Computed values

With BEEF-vdW, we obtain for a neutral Ag vacancy in Sr2Ag2NiO2Se2 (I4/mmm) (36-atom cell) a density of states within about 0.4 eV of the Fermi level of 0.648 states/eV per atom and a spin polarisation near the Fermi level of -24.06 %.
Calculations on a (001) slab of Y$_{3}$Ge$_{2}$Si$_{2}$ (C2/m) (20.0 Å thick layer) with r²SCAN yield a mean distance to the nearest neighbour of 2.636 Å, a distance between the film's outermost nuclei of 18.27 Å and a shortest distance between two atoms of 2.392 Å.
With r²SCAN, we obtain for CaAuSb (P63mc) a computed band gap of 0.00 eV.
Calculations on Fe$_{4}$Co$_{3}$Ni$_{9}$ (R$\bar{3}$m) with r2SCAN-L (remark: doubtful: it includes the strain energy of another functional's geometry) yield a formation energy of -0.07 eV per atom.
With r2SCAN+rVV10, we obtain for In substituting for Ga in Fe5Ga (C2/m) (1 in 4) (remark: doubtful: it includes the strain energy of another functional's geometry) a substitution energy of 1.15 eV.
Calculations on ordered Mg$_{0.5}$Zn$_{0.5}$VO$_{3}$ (Amm2) with LDA+U yield a magnetic moment of 0.20 μB per atom.
With MACE-MPA-0 (machine-learned potential), we obtain for neutral antisite Si on the Ni sublattice in YNi$_{2}$SiP (I4mm) (25-atom supercell, referenced to the pure elements) a formation energy of 1.96 eV.
Calculations on a Cu atom occupying an Ag lattice site in Ca$_{2}$AgAl$_{7}$ (P$\bar{4}$m2) (1 out of 4) with r2SCAN+SOC (remark: doubtful: it includes the strain energy of another functional's geometry) yield a substitution energy of 0.08 eV.
Calculations on Hf$_{2}$Co$_{2}$In (P4/mbm) with r2SCAN+rVV10 yield a computed band gap of 0.00 eV.
With HSE06, we obtain for the (010) surface of La3Al3Si (Imm2) (6.6 Å film) a density of states within about 0.2 eV of the Fermi level of 0.678 states/eV per atom.
Calculations on a (100) slab of stannite Cu$_{2}$HgGeTe$_{4}$ (12.3 Å thick layer) with PBEsol yield a surface energy of 0.51 J/m².
With PBEsol, we obtain for a Mo atom occupying a Zr lattice site in Sc$_{2}$ZrN$_{3}$ (P$\bar{3}$m1) (1 out of 4) a density of states within about 0.4 eV of the Fermi level of 0.233 states/eV per atom.
With HSE06, we obtain for a Mo atom occupying a W lattice site (next to 8 V and 6 W) in TaV$_{2}$W$_{3}$ (P4/mmm) (1 out of 12) a density of states within about 0.4 eV of the Fermi level of 0.694 states/eV per atom.
With HSE06, we obtain for a (110) slab of LiTl (Pm$\bar{3}$m) (7.2 Å thick layer) a density of states within about 0.2 eV of the Fermi level of 0.393 states/eV per atom.
Calculations on an O atom occupying a N lattice site in V$_{4}$CP$_{2}$N (P$\bar{3}$m1) (1 out of 4) with optB88-vdW yield a density of states within about 0.4 eV of the Fermi level of 0.652 states/eV per atom.
Calculations on CaMg$_{3}$C$_{6}$ (Pm) with r²SCAN yield a computed band gap of 1.57 eV.
With LDA, we obtain for MnFe3Co (Imm2) a density of states within about 0.2 eV of the Fermi level of 1.649 states/eV per atom and a largest spin moment on one atom of 0.198 μB.
With optB88-vdW, we obtain for Lu substituting for Hf (site 2 of 4) in Hf4S3Se4Te (P3m1) (1 in 12) a density of states within about 0.4 eV of the Fermi level of 0.159 states/eV per atom.
With PBEsol, we obtain for neutral antisite Mo on the Nb sublattice in NbVMo$_{2}$ (Fm$\bar{3}$m) (32 atoms per supercell) a density of states within about 0.4 eV of the Fermi level of 0.699 states/eV per atom.
With HSE06, we obtain for a (110) slab of Ca$_{2}$PtAu (P2$_{1}$/m) (10.2 Å thick layer) a density of states within about 0.2 eV of the Fermi level of 0.296 states/eV per atom.
Calculations on Rh$_{4}$Sn$_{3}$Sb (Pm) with r2SCAN+SOC yield a density of states within about 0.4 eV of the Fermi level of 0.412 states/eV per atom.
Calculations on Co$_{3}$NiCu$_{10}$ (C2) with HSE06 yield a magnetic moment of 0.42 μB per atom.
With PET-OMat-S (machine-learned potential), we obtain for the neutral As vacancy (8-fold site) in Ca$_{6}$As$_{3}$O$_{2}$ (I4/mmm) (33-atom supercell, referenced to the pure elements) a formation energy of 1.08 eV.
Calculations on Ta$_{4}$VMo (I4/mmm) with PBEsol yield a bulk modulus of 215 GPa.
With N12, we obtain for a Si atom occupying an As lattice site in Li$_{4}$BaAs$_{2}$ (R$\bar{3}$m) (1 out of 14) (remark: doubtful) a net spin moment of the cell of 0.383 μB and a largest spin moment on one atom of 0.040 μB.
Calculations on an Ag atom occupying a Cu lattice site (next to 6 Pd and 2 Pt) in PtPd$_{5}$Cu$_{6}$ (C2/m) (1 out of 18) with r²SCAN yield a lattice constant a of 4.245 Å, a lattice constant b of 12.73 Å, a lattice constant c of 5.962 Å, a mean distance from the doped site to its 8 nearest neighbours of 2.689 Å and a change in volume per atom of 1.328 %.
Calculations on MgLaPt2Al2 (P-3m1) with r²SCAN yield a density of states within about 0.2 eV of the Fermi level of 0.520 states/eV per atom.
Calculations on Cs2Fe4SbP3 (Amm2) with WC (remark: doubtful: it includes the strain energy of another functional's geometry) yield an energy of mixing from CsFe2P2 and CsFe2Sb2 in the I4/mmm structure of 50.66 meV/atom.
Calculations on the neutral vanadium vacancy (site 1 of 2) in VHfTaC$_{3}$ (P3m1) (48 atoms per supercell) with PBEsol yield a density of states within about 0.4 eV of the Fermi level of 0.329 states/eV per atom.
With HSE12, we obtain for Mg$_{3}$Te$_{2}$Se (Immm) a transverse speed of sound in a polycrystal of 2.800 km/s and an elastic Debye temperature of 319.5 K.
Calculations on a Ru atom occupying a vanadium lattice site in AlVO$_{4}$ (F$\bar{4}$3m) (1 out of 4) with r²SCAN yield a net spin moment of the cell of 1 μB and a largest spin moment on one atom of 0.498 μB.
With r²SCAN, we obtain for NbO (Pm$\bar{3}$m) a density of states within about 0.2 eV of the Fermi level of 0.344 states/eV per atom.